Computed values

Formula  Symmetry  System  Functional  V(host + one H atom) − V(host) [Å³]  Difference in total cell magnetic moment (with minus without one interstitial H atom) [μB]
Al3BO6  #4  H interstitial (H_i)  DFT (LDA)  10.6  0.00